At the r2SCAN+rVV10 level, Cu₂GeTe₃(010) [Imm2] on W(100) [Im-3m], coincidence cell 2 shows a work of interfacial separation of 3.15 J/m^2, a minimum interfacial distance of 2.57 angstrom and a work function of Cu₂GeTe₃ minus that of W of 0.309 eV.

According to r2SCAN+rVV10 with HSE06 band edges, the YSi₂(10-11) [P6/mmm]/ZrO₂(100) [Pca2₁] interface (remark: this method failed a lab check: a barrier's change between two metals on one substrate) has an electron barrier height of 1.16 eV and a hole barrier height of 4.34 eV.

At the r2SCAN+rVV10 with HSE06 band edges level, AlInN₂(110) [Pmc2₁] [wurtzite (10-10)] deposited on BiVO₄(11-1) [C2/c], coincidence cell 3 shows a VBO (AlInN₂ − BiVO₄) of 0.637 eV and a CBO (AlInN₂ − BiVO₄) of 0.0130 eV.

At the r2SCAN+rVV10 with HSE06 band edges level, the PtSi(100) [Pnma]/As₂SO₆(001) [P2₁2₁2] interface (remark: this method failed a lab check: a barrier's change between two metals on one substrate) shows an electron barrier height of 2.10 eV and a hole barrier height of 3.62 eV.

At the r2SCAN+rVV10 with HSE06 band edges level, the 1L-GaS/Ru(0001) interface (remark: this method failed a lab check: a barrier's change between two contacts, against spectra) shows an electron barrier height of 0.903 eV and a hole barrier height of 2.37 eV.

At the r2SCAN+rVV10 with HSE06 band edges level, CaO(100) [Fm-3m] deposited on GeTe(100) [Fm-3m] shows a VBO (CaO − GeTe) of -1.45 eV and a CBO (CaO − GeTe) of 3.58 eV.

According to r2SCAN+rVV10 with HSE06 band edges, Im-3 IrP3(110) on Fd-3m La2Zr2O7(110) has a VBO (IrP₃ − La₂Zr₂O₇) of 3.80 eV and a CBO (IrP₃ − La₂Zr₂O₇) of -1.05 eV.

At the r2SCAN meta-GGA level, Sc₅Ge₃ (space group P6₃/mcm) shows a compression modulus of 91 GPa.